Simulation summary

PtNi2 (space group I4/mmm), on the lattice of PtCu2 by TPSS -> magnetic moment per atom 0.6 Bohr magnetons per atom
Sn2GeSe6, isolated sheet, biaxially strained in plane by +6% by HSE06@PBE (remark: doubtful: the k-points may have missed a band edge, or a crossing of bands) -> ionization potential 6.8 eV
TiWAl2Co2 (space group Imm2) by RPBE -> calculated band gap E_g 0.0 eV
trigonal CdZnS2 (cadmium zinc sulfide) (space group P3m1, No. 156) by PET-OMat-S (machine-learned potential) -> volume 23 Å³ per atom
monoclinic InGaPAs (space group Cm, No. 8), -1.5% (001) biaxial strain by DFT (PBE) (remark: doubtful: the gap is so narrow that the bands may be inverted) -> harmonic mean of the directional hole effective masses 0.054 m_0
tetragonal Ti2Pt2GeSi (space group P-4m2, No. 115), +1.5% (001) biaxial strain by B3LYP -> calculated direct band gap 2.048 eV
trigonal ScVBr6 (scandium vanadium bromide) (space group P-31m, No. 162), at the lattice parameters of ScVCl6 by DFT (r2SCAN) -> magnetic moment per atom 0.2 Bohr magnetons per atom
hexagonal Ga4Se3S (space group P-6m2, No. 187) by PET-MAD-S 1.6+D3(BJ) (machine-learned potential) -> formation energy -0.7 eV/atom
trigonal PbSi4C4Sn (space group P3m1, No. 156), +0.8% (0001) biaxial strain by rev-vdW-DF2 -> perpendicular strain ε_⊥ along the (0001) normal -0.106 %
NaLiO8Cl2 (space group Amm2), -2.4% biaxial strain in the (100) plane by PET-OMat-S (machine-learned potential) -> total energy per atom referenced to zero strain 2.428 meV per atom, average in-plane stress (tensile positive) -1.313 GPa
rhombohedral Bi2FeAlO6 (bismuth iron aluminum oxide) (space group R3, No. 146) by SevenNet-0 (machine-learned potential) (remark: not the ground state) -> bulk elastic modulus 70 GPa
NiWMo2 (space group Cmm2), -0.8% uniaxial strain along [100] by DFT (PBEsol) -> DOS within ~0.2 eV of E_F 0.770 states/eV per atom, mean Fermi velocity ⟨v_F⟩ 4.693 10⁵ m/s, total energy per atom referenced to zero strain 0.574 meV per atom, stress along the uniaxial loading direction (positive for tension) -1.636 GPa
2H-silicon carbide, starting from the wurtzite structure by r2SCAN+rVV10 (remark: doubtful: it includes the strain energy of another functional's geometry) -> formation energy -0.4 eV/atom [lab value: SiC (3C, F-43m): formation enthalpy = -62.7 kJ/mol (298 K)]
orthorhombic Sn-Ga compound SnGa (space group Aem2, No. 39) by DFT (r2SCAN) -> mass density 6.152 g/cm3, mean nearest-neighbour distance 2.690 Å, cell length a 11.83 Å, unit-cell parameter b 4.220 Å, c-axis length 8.150 Å, mean Sn-site bond distance (CN = 7) 3.169 Å
ZrSnO4 (space group Cmmm), -2% biaxial strain in the (010) plane by rigid-ion Morse (force field) -> min. optical phonon freq. at Γ (imag. as negative) 130.1 cm⁻¹
rhombohedral YIn3N4 (yttrium indium nitride) (space group R-3m, No. 166) by DFT (PBE) -> volume 13 Å³ per atom